{"compound": "AlFeMnMo", "space_group": "P4mm, #99", "method": "PBEsol", "atomic volume [Å^3/atom]": 12.3}
{"compound": "Ga3PSb2", "space_group": "P3m1", "system": "at 2 GPa", "method": "r2SCAN", "atomic volume [Å^3/atom]": 25.1}
{"compound": "In2Mg3AgLa", "space_group": "P-4m2, #115", "method": "TM", "atomic volume [Å^3/atom]": 24.4}
{"compound": "Zr2Ge", "space_group": "I4/mcm", "method": "HISS+SOC", "atomic volume [Å^3/atom]": 19.8}